Cr on Al's site in Ba3Al4O9 (space group P-1) (site 2i at 0.26 0.72 0.43) was studied in r2SCAN with HSE06 band edges, where its transition level above valence band (0/-1) equals 4.51 eV, its transition level below conduction band (0/-1) equals 0.90 eV, its transition level above valence band (-1/-2) equals 5.23 eV and its transition level below conduction band (-1/-2) equals 0.19 eV.